Calculated properties

According to r2SCAN+rVV10, ZnC₂PH₆Cl in Cmc2₁ has a theoretical band gap of 3.03 eV.
At the r2SCAN level, GaAu in P2₁3 shows a formation energy of -0.12 eV/atom.